{"compound": "MgCdICl3", "system": "sheet", "method": "PET-MAD-S 1.6 (machine-learned potential)", "energy of mixing from MgCdCl4 and MgCdI4 as such sheets [meV/atom]": 0.309}